First-principles data

We ran SOGGA on Au5InF8 (C2/m) (remark: doubtful: it includes the strain energy of another functional's geometry) and found that its energy of formation is -0.89 eV/atom.
We ran PBEsol on NbHf4C3N2 (R-3m, #166) and found that its energy of formation is -1.39 eV/atom.
When ordered Cs0.5Rb0.5O (C2/c, #15) (on the lattice of CsKO2) is calculated with r2SCAN, the mean distance to the nearest neighbour is 2.129 Å and the mean distance from the Rb site to its 4 nearest neighbours is 2.726 Å.
When Ba2TiO3F2 (P4/nmm) is calculated with r2SCAN, the mean electron mass is 0.92 m_e.
We ran SevenNet-l3i5 (machine-learned potential) on Mg2Co3Ti2 (R3m, #160) (remark: without LO-TO splitting) and found that its top optical phonon is 343 cm-1.
When ordered In0.75Ga0.25P (I-42m, #121) is calculated with PET-OMat-S+D3(BJ) (machine-learned potential), the bulk modulus is 69 GPa.
When Ni4FeMn3 (P4/mmm, #123) is calculated with rVV10, the density of states within about 0.2 eV of the Fermi level is 0.763 states/eV per atom, the spin polarisation near the Fermi level is -51.60 %, the shear modulus (Hill average) is 62.04 GPa, the Young's modulus (Hill average) is 165.0 GPa, the elastic constant C11 is 242.8 GPa and the elastic constant C12 is 80.63 GPa.
When Ca3GeSe4 (P4/mmm, #123) is calculated with r2SCAN, the energy of formation is -1.75 eV/atom.